Computed values

According to transition-state theory on HSE06-D3(BJ)//r2SCAN+rVV10, the reaction [C4H9S]* + MoO2Cl2 → Cl* + [C4H9S]MoO2Cl at a full inhibitor layer of butanethiol (bound by BuSH + OH* → C4H9S* + H2O; 2.7 per nm²), less one molecule per cell, on a-TiO2 with an OH site density of 4.1 sites/nm² (surface cell area 1.46 nm², p = 10 Pa) (remark: not checked against measurements; no saddle was found; one patch of a glass that a learned potential made; the adsorbed product is only the whole precursor, with a bridging ligand; the products lie above the transition state; with estimated vibrations) has a lg(r_net / s⁻¹) per site, competing pathways excluded, T = 250 °C of 4.1, a lg(r_net / s⁻¹) per site, competing pathways excluded, T = 400 °C of 4.1 and a lg(r_net / s⁻¹) per site, competing pathways excluded, T = 550 °C of 4.1. According to transition-state theory on rev-vdW-DF2//r2SCAN+rVV10, the reaction Hf(NEtMe)4 → C12H31HfN4* + H* (by C-H scission; Hf(NEtMe)4 = tetrakis(ethylmethylamido)hafnium) at a full inhibitor layer of pyridine (bound by pyridine → pyridine*; 2.5 per nm²) on bare Ru(0001) (1.57 nm² cell, gas at 10 Pa) (remark: not checked against measurements; the inhibitors move aside, over an unknown barrier; with estimated vibrations) has an activation energy of the reaction from the adsorbed state, from the local Arrhenius slope at 250 °C of 0.24 eV, a log10 of the first-order rate constant for reaction of the adsorbed species, in s⁻¹, at 250 °C of 7.5, a log10 of the rate constant of the reverse reaction in s⁻¹ at 250 °C of 8.8 and a log10 γ (γ = reaction probability per collision) at 250 °C of -12.5. According to HISS, an O vacancy near the interface of HfO2 on SiO2 on Si(001) (0.5 Å into the amorphous SiO2 from interface 2, the first interface of SiO2 with HfO2, at a site bonded to 2 Hf + 1 Si, Fermi level at the VBM of Si, against O2 molecules) (remark: one site in one model; not checked against measurements) has a formation energy (q = 0) of 6.08 eV. At the r2SCAN+rVV10 level, acetone adsorbed on amorphous SiO2 with 4.1 Si-CH3 per nm² (0.69 intact molecules per nm²) (remark: one small patch, and a learned potential made the glass; at best metastable, as a reacted form is lower in r2SCAN+rVV10) shows a surface deformation energy of 0.04 eV, a molecular deformation energy on adsorption of 0.00 eV, an interaction energy between the deformed adsorbate and the deformed surface of -0.55 eV and a ΔEc,nl on adsorption (nonlocal dispersion term) of -0.32 eV. At the transition-state theory on rev-vdW-DF2//r2SCAN+rVV10 level, MoO2Cl2 adsorbed on a full inhibitor layer of 2,2,6,6-tetramethyl-3,5-heptanedione (enol) (bound by Hthd + OH* → C11H19O2* + H2O; 1.8 per nm²), less one molecule per cell, on amorphous Al2O3 with 7.2 OH per nm² (1.11 nm² cell) (remark: not checked against measurements; one patch of a glass that a learned potential made; the slab has a lower form; with estimated vibrations) shows an Arrhenius activation energy of molecular desorption at 400 °C of 1.45 eV, a common logarithm of k_des in s⁻¹ for the molecularly adsorbed species leaving intact at 250 °C of 3.6, a common logarithm of k_des in s⁻¹ for the molecularly adsorbed species leaving intact at 400 °C of 6.8 and a common logarithm of k_des in s⁻¹ for the molecularly adsorbed species leaving intact at 550 °C of 8.8. According to LDA on r2SCAN geometries, slip by 1/2[1-10] on (111) in BAs (F-43m) (in the shuffle set, under 2% compressive biaxial strain in the plane) (remark: not checked against measurements) has an unstable stacking energy, atoms relaxed laterally as well as along the fault normal of 2782 mJ/m². According to transition-state theory on rev-vdW-DF2//r2SCAN+rVV10, the reaction O-[C3H9Si]* + Hf(NMe2)4 → O-Hf(NMe2)3* + [C3H9Si]NMe2 (Hf(NMe2)4 = tetrakis(dimethylamido)hafnium) at a full inhibitor layer of hexamethyldisilazane (bound by SiMe3(NHSiMe3) + H* → SiC3H9* + SiC3H11N; 2.5 per nm²) on a-HfO2 with an OH site density of 6.7 sites/nm² (surface cell area 1.19 nm², p = 10 Pa) (remark: not checked against measurements; an unconfirmed saddle; one patch of a glass that a learned potential made; other bonds change too; with estimated vibrations) has a log10 of the first-order rate constant for reaction of the adsorbed species, in s⁻¹, at 250 °C of -10.5. According to r2SCAN+rVV10, a coherent epitaxial Cu layer on an fcc Co(110) substrate has a lattice mismatch strain with respect to the film's own fcc (110) (positive for a film in tension) of -1.6 %. According to r2SCAN+rVV10, Br-covered TiN(100) at a coverage of 2.8 Br atoms/nm², starting from the clean surface (in-plane supercell area: 0.71 nm2) (remark: from a provisional projection) has an ICOHP(Br-Ti), mean for added Br bonded to 1 Ti of -3.76 eV and an average Br–Ti ICOBI of added Br atoms coordinated to 1 Ti of 0.77. According to DFT-r2SCAN, a (31-43) twin boundary in hcp rhenium (remark: not checked against measurements) has a W_sep referenced to bulk-cut surfaces after relaxation of 5.69 J m-2 and a Griffith work of fracture of the perfect crystal on the boundary planes of 7.31 J m-2. At the ωB97M(2) with measured sublimation enthalpies and rev-vdW-DF2's formation energy of the solid level, the reaction Sc(Me-amd)Cp2(g) + 3 Al(CH3CH(CH2)CH3)3(g) → Al3Sc(s) + 2 CpH(g) + 3 CH3CH(CH3)CH3(g) + 6 CH3C(CH2)CH3(g) + CH3CHNCH3(g) + HCN(g) + H2(g) (Me-amd: N,N'-dimethylacetamidinate) (remark: the same calculation in ωB97M-V missed its lab check) shows a reaction enthalpy at 298 K of 6.38 eV. According to RPBE//rev-vdW-DF2, the decomposition of surface-bound BHBr2 to surface-bound BHBr and bromine adatom on Mo(321) has a barrier height from the adsorbed reactant to the transition state of 0.03 eV and a transition-state energy relative to the gas-phase reactant of -1.81 eV. At the r2SCAN on r2SCAN+rVV10 geometries level, a surface Ir atom (bonded to H and 9 Ir, and to Si of the adsorbate; 0.2 Å above the adsorbate-free surface's top heavy atom; one of 5 alike) beside reacted trisilylamine (split into H3NSi3 (on Ir) and 6 × H (on Ir)) on adsorbate-free Ir (111) facet (θ = 0.98 nm⁻²) (remark: other products may be lower) shows a ground-state Bader charge of Ir of -0.39 e, a Bader charge on Ir in the core-hole state, including the charge of the hole of -0.51 e and a spread of initial-state Ir 4f7/2 binding-energy shifts over like sites (maximum minus minimum) of 0.16 eV. According to r2SCAN ΔSCF, a Ga atom (neighbours O at 1.84, 1.93, 2.10, 2.15 and 2.26 Å; H at 1.68 Å; nearest metal Ga at 2.93 Å; 1.68 Å from the defect) at interstitial H (charge -1; as H on metal; nearest metals Ga at 1.7 Å, Ga at 2.0 Å, Ga at 2.2 Å, Ga at 2.7 Å and Ga at 2.9 Å) in amorphous Ga-Zn oxide (Ga:Zn = 5:1) (remark: not checked against measurements; a learned potential made the glass; usually not the lowest form at this charge; without the cell's charged background, about 0.2 eV higher per unit of positive charge) has a Ga 2p binding energy relative to the average for gallium in the defect-free film of -0.38 eV. According to DFT-r2SCAN, an O atom (bonded to 2 Ga and 1 Zn; 3.47 Å from the defect) at an O vacancy holding two H (charge +2; as one H on metal and a hydroxyl; the missing O was bonded to 2 Ga and 1 Zn; nearest metals Ga at 1.7 Å, Zn at 1.9 Å, Ga at 2.5 Å, Ga at 3.1 Å and In at 3.5 Å) in amorphous oxide with a metal composition of In:Ga:Zn = 1:3:2 (remark: such values missed their lab check; a learned potential made the glass) has a ¹⁷O QCC (C_Q) of 5.94 MHz and an EFG tensor asymmetry of 0.20. At the DFT-PBEsol level, a single H adatom on Pt(111) (remark: the same calculation in r2SCAN+rVV10 missed its lab check on barriers) shows an activation energy for adatom hopping along the easiest direction of 0.079 eV. At the r2SCAN on r2SCAN+rVV10 geometries level, the reaction Si-N + H2 → Si-H + H-N of one molecule with one Si-N bond in amorphous Si2N2O (at one 1.88 Å bond picked for a low transition state and for a low product, with the attacked Si bonded to 4 N, and the leaving N to 3 Si at angles of 89° and 156° to the bond) (remark: barely checked against measurements; a learned potential made the glass; probably about 0.2 eV too low, to judge by coupled cluster on molecules) shows a ΔE‡ (relative to the separated gas molecule and glass) of 1.18 eV and an activation energy Ea from the lowest-energy pre-reaction state at the bond of 0.54 eV. According to r2SCAN-D4//ωB97X-D3(BJ), the gas-phase dissociative ionization e⁻ + CoCl2(NHMe2) → CoCl2 + HNMe2⁺ + 2 e⁻ (remark: not checked against measurements) has a thermochemical threshold at 0 K of 9.27 eV. At the DFT-HSE06 level, a Nb substitutional on In in bixbyite In2O3 (Ia-3, no. 206) (most stable geometry for each charge state) (remark: not checked against measurements) shows a defect relaxation volume in charge state +2 at EF = E_VBM of -2.0 Å^3, a relaxation volume for q = +2, EF at the CBM of 9.9 Å^3, a minimum dE_f/dε over defect orientations for biaxial tensile strain in the (001) plane, q = +2, EF at the VBM of 18 meV/%, a maximum dE_f/dε over defect orientations for biaxial tensile strain in the (001) plane, q = +2, EF at the VBM of 28 meV/%, a dE_f/dε for uniaxial stress ∥ [110] (ε > 0 in tension, q = +2, EF = E_VBM, min. over orientations) of 0 meV/% and an upper limit over orientations of the formation energy vs. tensile strain slope, uniaxial stress along [110], charge +2, Fermi energy at the valence band edge of 12 meV/%. According to HISS, an Au substitutional on Ga in InGaZnO4 (P2/m, no. 10) (no cation disorder, net spin moment per supercell 1 μB in charge state +1 and 0 μB in charge state 0) (remark: this method missed its lab check) has an ε(+1/0) − Ev of 1.09 eV and an Ec − ε(+1/0) of 2.95 eV. According to r2SCAN+rVV10, the reaction SiMe3(NMe2) → C5H14NSi* + H* (by C-H scission; SiMe3(NMe2) = (dimethylamino)trimethylsilane) on bare (0001) face of cobalt (0.84 nm² periodic slab model) has a dTS(C–H) of the bond cleaved in the reaction of 1.79 Å, a lower bound on the imaginary frequency along the reaction coordinate at the transition state of 294 cm⁻¹ and a ΔE_ZPE of the transition state with respect to the isolated reactants of -0.17 eV. At the RPBE + Boltzmann transport with electron-phonon scattering level, rock salt TaC (Fm-3m, no. 225) (remark: the same calculation in r2SCAN missed its lab check; the phonons aren't converged) shows a resistivity due to electron-phonon scattering at 295 K of 18.3 μΩ-cm and a carrier mean free path of the electrons at 295 K, as the ρλ product over the electron-phonon resistivity of 3.88 nm. According to r2SCAN+rVV10, the reaction Cu* + 2 Cl* + 2 NH3(g) → Cu vacancy + CuCl2(NH3)2(g) at a top Cu atom (originally bonded to 4 Cl) on CuCl2(001) (in-plane supercell area: 1.67 nm2) (remark: not checked against measurements; a lower magnetic state may exist) has an overall reaction energy per removed atom of 1.17 eV. According to r2SCAN+rVV10//rev-vdW-DF2, the reaction RhH(PF3)4(g) + 2 SiH2I2(g) → RhSi(s) + SiI4(g) + 4 PF3(g) + 5/2 H2(g) (remark: this method missed its lab check, putting depositions too far uphill) has a ΔE_rxn (electronic) of 0.96 eV, a Gibbs free energy change at 200 °C for gaseous reactants and products each at 1 bar of -2.20 eV, a Gibbs free energy change at 300 °C for gaseous reactants and products each at 1 bar of -2.79 eV and a Gibbs free energy change at 400 °C for gaseous reactants and products each at 1 bar of -3.38 eV. At the CCSD(T)//PBE0-D3(BJ) level, the gas-phase reaction SiH3(CH2SiMe3) → SiH2 + SiMe4 (remark: the same calculation in ωB97M-V missed its lab check) shows a ΔH^‡(298 K), single step of 289.3 kJ mol⁻¹. According to DFT-r2SCAN, host O atom near the interface of a-HfO2 on a-In3GaZn2O8 (0.1 Å into the amorphous HfO2 from interface 2, total charge +1, reaction: O-H → H on another O, sought towards the channel's middle) (remark: one path at one site in one model; may include a change elsewhere in the stack; only H's modes are counted, with one too many at the saddle; not checked against measurements) has a zero-point energy correction to the forward activation energy, with hydrogen of -0.021 eV, a ZPE correction to the forward barrier (D) of -0.015 eV, a zero-point energy correction to the reverse barrier for hydrogen of -0.025 eV, a zero-point correction to the reverse barrier with deuterium of -0.017 eV, a ΔE_ZPE (reaction, H) of 0.003 eV and a reaction ZPE change, products minus reactants, with D of 0.002 eV. According to RPBE//rev-vdW-DF2, the reaction SiH* → H* + Si* on Si-terminated ZrSi2(021) (axes c < a < b) has a barrier height from the adsorbed reactant to the transition state of 0.52 eV. According to PBE0-D3(BJ)//ωB97X-D3(BJ), the gas-phase reaction Hf(CH3)2Cp2 + SiH(OSiH3)3 → Hf(Si(OSiH3)3)(CH3)2Cp + CpH (second reactant: a molecular model of a hydride; surface modeled: silica) (remark: not checked against measurements) has a ΔHr(T = 298 K) of 197.1 kJ mol⁻¹. At the DD-r2SCAN level, the H-O pair (H_i–O_i) in beta-Si3N4 (P63/m, no. 176) (μ_tot(q = 0) = 1 μB, μ_tot(q = -1) = 0 μB, q = 0 in a metastable atomic configuration) (remark: one charge is never the lowest (negative U); such values missed their lab check) shows an accepting-mode phonon energy ħΩ for charge state 0, along the 0/-1 configuration coordinate of 43 meV, a structural relaxation energy of the q = -1 state from the atomic positions of the q = 0 state of 1.47 eV, a Huang–Rhys factor S for relaxation in charge state -1 from the geometry of charge state 0 of 31, an accepting-mode phonon energy ħΩ for charge state -1, along the 0/-1 configuration coordinate of 44 meV and an emission linewidth at 0 K for electron capture by the 0 charge state of 0.58 eV. At the DFT (LDA) level, In-doped wurtzite AlN with In on 8.33% of cation sites, confined to alternate (0001) planes (no external stress, supercell composition Al44In4N48) (remark: not checked against measurements) shows an a-axis length of 3.121 Å and a cell length c of 5.010 Å. According to r2SCAN+rVV10, a shorted MIM capacitor with a monoclinic (P21/c) HfO2(001) dielectric and Mo(110) electrodes (8 cation planes thick, clamped to the polar phase's lattice, twofold axis a along the polar phase's long axis, bcc Mo strained to fit the film, abrupt single-domain model, at the wider of its two interfaces) (remark: not checked against measurements) has a 2D density of O(film)···Mo(electrode) close contacts of 12.7 per nm², a shortest O(film)–Mo(electrode) distance of 2.09 Å, a ⟨d⟩ of O(film)–Mo(electrode) contacts of 2.22 Å, a 2D density of Hf(film)···Mo(electrode) close contacts of 25.5 per nm², a shortest Hf(film)–Mo(electrode) distance of 2.81 Å and a ⟨d⟩ of Hf(film)–Mo(electrode) contacts of 3.35 Å. At the r2SCAN+rVV10 level, monoclinic ZrO2 (P21/c), 6.25% Ge on cation sites, with adjacent dopant planes stacked along the polar phase's c axis (no external stress, supercell composition Zr30Ge2O64) shows an effective coordination of Ge atoms of 5.6, an average bond distance of Ge to its bonded neighbors of 1.919 Å, an effective coordination of Zr atoms of 6.5, an average bond distance of Zr to its bonded neighbors of 2.133 Å, an effective coordination of O atoms of 3.3 and an average bond distance of O to its bonded neighbors of 2.118 Å.